{"compound": "shorted capacitor of monoclinic (P21/c) Hf0.5Zr0.5O2 (001) between Si-ended CoSi2(001) electrodes", "system": "8 cation planes thick, ordered alloy, clamped to the polar phase's lattice, twofold axis a along the polar phase's long axis, fluorite-type CoSi2 strained to fit the film, abrupt single-domain model", "method": "r2SCAN+rVV10", "remark": "not checked against measurements; the electrode is strained by up to 5.1%", "magnitude of the film's internal electric field along the surface normal [MV/cm]": 0.0}
{"compound": "NH2/H-terminated AlN(10-10) (one NH2 on each top-layer Al, one H on each top-layer N)", "system": "surface N atom (bonded to 2 H and Al, and to Hf of the adsorbate; donating an H bond to N; 0.1 Å above the adsorbate-free surface's top heavy atom) beside the adsorbed product of the step N-H* + Hf(NMe2)4 → N-Hf(NMe2)3* + HNMe2, areal coverage of 1.08 per square nanometer", "method": "r2SCAN ΔSCF on r2SCAN+rVV10 geometries", "remark": "its lab check passed, but had no case like this; the product may have lower forms", "N 1s XPS binding energy referred to the vacuum level of the surface before adsorption and calibrated to a single measured peak [eV]": 402.26, "N 1s binding energy shift relative to the substrate peak [eV]": 1.40, "initial-state contribution to the N 1s core-level shift relative to the substrate peak [eV]": 0.53, "screening component of the substrate-referenced nitrogen 1s binding-energy shift [eV]": 0.87}